First-principles data

| formula | system | method | remark | F 1s binding energy (referenced to the vacuum level of the adsorbate-free surface, calibrated to one measured line) [eV] |
|---|---|---|---|---|
| clean (1̄11)-oriented monoclinic HfO₂ surface | F atom (bonded to 2 Hf of the surface; F-surface Hf 2.11 to 2.14 Å) of the adsorbed product of the step WF5* → WF4* + F* (earlier: WF6 dissociates at its bond to F), θ = 0.76 nm⁻² | r2SCAN ΔSCF on r2SCAN+rVV10 geometries | its lab check passed, but had no case like this; the product may have lower forms | 690.45 |